Formula & Symmetry & Case & Functional & Remark & Result \\
\hline
wurtzite CuI & P6$_{3}$mc, #186 & n-type carriers & HSE06+SOC & - & 300 K Seebeck coefficient when doped to 1e+18 carriers per cubic centimeter -285 uV/K; 300 K Seebeck coefficient when doped to 1e+19 carriers per cubic centimeter -115 uV/K; 300 K Seebeck coefficient when doped to 1e+20 carriers per cubic centimeter -30 uV/K \\
half-Heusler LuNiBi & F-43m & - & r2SCAN & may be too low, without LO-TO splitting & max. phonon frequency 190 cm⁻¹ \\
Y3CuGeSe7 & P63 & - & r2SCAN & without LO-TO splitting & highest-frequency Γ mode without LO–TO splitting 298 cm⁻¹ \\
Cu2ZnSnS4 & I-4 & Sn 3d5/2 core level & HSE06 & - & binding energy below the valence band edge 483.34 eV \\
CdLu$_{2}$S$_{4}$ thiospinel & - & calculated at 600 K & r2SCAN & - & median mean free path Λ of thermal energy carriers 74 nm; median group velocity v$_{g}$ of the heat carriers 2.0 km/s; κ-weighted median phonon relaxation time 33 ps \\
Mg6GeO8 & Fm-3m & - & r2SCAN & - & dν/dP of the highest-wavenumber mode 2.4 cm-1/GPa; Grüneisen parameter of the highest-frequency mode 0.57; γ$_{min}$ for phonon modes with ω ≥ 50 cm-1 0.57; elastic bulk modulus 151 GPa \\
D019 PtCo$_{3}$ & - & - & r2SCAN & - & Co RMS displacement per axis at 0 K 0.039 angstrom; Pt RMS displacement per axis at 0 K 0.028 angstrom \\
RbReO4 & I41/a & electrons & r2SCAN+SOC & - & 600 K Seebeck coefficient when doped to 1e+18 carriers per cubic centimeter -752 uV/K; 600 K Seebeck coefficient when doped to 1e+19 carriers per cubic centimeter -553 uV/K; 600 K Seebeck coefficient when doped to 1e+20 carriers per cubic centimeter -357 uV/K; 600 K Seebeck coefficient when doped to 1e+21 carriers per cubic centimeter -176 uV/K \\
RuTe$_{2}$ & Pa$\bar{3}$, #205 & calculated at 600 K & r2SCAN & - & median mean free path Λ of thermal energy carriers 28 nm; median group velocity v$_{g}$ of the heat carriers 2.5 km/s; κ-weighted median phonon relaxation time 11 ps \\
Be$_{2}$GeSiP$_{4}$ & I$\bar{4}$, #82 & - & r2SCAN+SOC & - & ratio of a-axis electrical conductivity to relaxation time at 600 K without doping 0.00015 ×10¹⁸ per Ω m s; ratio of a-axis electrical conductivity to relaxation time at 900 K without doping 0.0096 ×10¹⁸ per Ω m s; undoped conductivity σ along lattice vector c divided by scattering time τ at 600 K 0.00013 ×10¹⁸ per Ω m s; undoped conductivity σ along lattice vector c divided by scattering time τ at 900 K 0.0081 ×10¹⁸ per Ω m s \\
CuNa$_{5}$O$_{2}$S & P4/mmm, #123 & p-type carriers & HSE06+SOC & - & 600 K Seebeck coefficient when doped to 1e+18 carriers per cubic centimeter 766 uV/K; 600 K Seebeck coefficient when doped to 1e+19 carriers per cubic centimeter 568 uV/K; 600 K Seebeck coefficient when doped to 1e+20 carriers per cubic centimeter 372 uV/K; 600 K Seebeck coefficient when doped to 1e+21 carriers per cubic centimeter 187 uV/K \\
SrAgAs & P-62m & at 300 K & r2SCAN & - & wavenumber below which modes carry 50% of the heat in a polycrystal with 100 nm grains 46 cm⁻¹; wavenumber below which modes carry 90% of the heat in a polycrystal with 100 nm grains 141 cm⁻¹ \\
ZrCu4Ag & F-43m & - & r2SCAN & - & intrinsic resistivity at 300 K 31 micro-ohm cm \\
ZnGeF4 & P-1 & - & r2SCAN+rVV10 & without LO-TO splitting & highest-frequency Γ mode without LO–TO splitting 549 cm⁻¹ \\
Ag$_{3}$RbS$_{2}$ & C2/m, #12 & p-type carriers & HSE06+SOC & - & 900 K Seebeck coefficient when doped to 1e+18 carriers per cubic centimeter 686 uV/K; 900 K Seebeck coefficient when doped to 1e+19 carriers per cubic centimeter 505 uV/K; 900 K Seebeck coefficient when doped to 1e+20 carriers per cubic centimeter 309 uV/K; 900 K Seebeck coefficient when doped to 1e+21 carriers per cubic centimeter 131 uV/K \\
C$_{11}$H$_{10}$Cl$_{2}$N$_{4}$OZn & Fdd2, #43 & - & r2SCAN and r2SCAN+rVV10 & signs depend on the cell's orientation & optical-phonon contribution to the Pockels tensor element r$_{33}$ 2.75 pm/V; optical-phonon contribution to the Pockels tensor element r$_{13}$ 1.43 pm/V; optical-phonon contribution to the Pockels tensor element r$_{51}$ 1.14 pm/V; optical-phonon contribution to the Pockels tensor element r$_{23}$ -1.09 pm/V; optical-phonon contribution to the Pockels tensor element r$_{42}$ -0.75 pm/V \\